Calculated properties

We ran DD-r2SCAN on a Li–Sr defect pair (Liᵢ–Sr_Hf) in monoclinic HfO₂ (in its lowest form at each charge) (remark: not checked against measurements) and found that its min eig(P_ij), elastic dipole tensor, q = -1, E_F − E_VBM = 0 (positive for expansion) is 16.0 eV, its middle eigenvalue of the elastic dipole tensor, charge state -1, E_F at the valence band maximum (positive for lattice expansion) is 18.6 eV and its elastic dipole tensor, max. principal value (q = -1, E_F at VBM, > 0 for expansion) is 30.9 eV. We ran HSE06 hybrid DFT on a Ti–P defect pair (Ti_Si–P_C) in 4H-SiC [P6₃mc] (in its lowest form at each charge) (remark: not checked against measurements) and found that its minimum principal component of the elastic dipole tensor for q = 0 (positive = expansive) is 13.6 eV, its median of the three elastic dipole tensor eigenvalues for the defect with charge 0 (positive when the crystal tends to expand) is 28.6 eV and its P_1 in the 0 charge state (elastic dipole principal values ordered P_1 ≥ P_2 ≥ P_3, positive for dilatation of the crystal) is 30.5 eV.